Simulation summary

With DFT-r2SCAN, we obtain for Ga4SnSb2Se (No. 121) an electronic contribution to the dielectric constant from r2SCAN of 15.45.

Calculations on K2NaInSb2 (No. 64) with r2SCAN+rVV10 yield a bulk modulus B of 23 GPa.

Calculations on CsDyO2 (No. 194) with DD-r2SCANH (remark: 4f levels left out) yield an offset of the lowest direct gap above the band gap computed with DD-r²SCANH of 0.26 eV.

With r2SCAN+rVV10, we obtain for Ca2(O2)F2 (No. 12) a mean atomic volume of 12.9 Å³/atom.

With DFT-r2SCAN, we obtain for Pr2CoC (Cmcm) a ΔHf of 0.05 eV atom⁻¹.

Calculations on PbVF6 (P-1) with DFT-r2SCAN yield a ΔHf of -2.93 eV atom⁻¹.

Calculations on NiIrSi (No. 62) with DFT-PBEsol yield a volumetric mass density of 12.79 g/cm^3, a ΔE vs. competing phases of 15 meV atom⁻¹ and a DOS at the Fermi level of 0.70 per eV per atom.

With DFT-r2SCAN, we obtain for BaPd2In (Pnma) a mean atomic volume of 24.6 Å³/atom.

Calculations on a (310)-oriented CaCuBi surface (No. 216) with DFT-r2SCAN yield a surface energy γ of 0.83 J/m².

Calculations on Ba2SrSeO6 (No. 225) with r2SCAN+rVV10 yield a ΔHf of -2.40 eV atom⁻¹.

Calculations on CaGaSn (No. 194) with DFT-r2SCAN yield a bulk modulus B of 47 GPa.

With r2SCAN+rVV10, we obtain for SrZnAsF (No. 129) a ΔHf of -2.14 eV atom⁻¹.